Compound & Symmetry & Functional & Frequency of the lowest Γ-point optical mode (negative values denote imaginary frequencies) [cm^-1] \\
\hline
Al2 Mo1 & Cmmm, no. 65 & HSE12s & 151.6 \\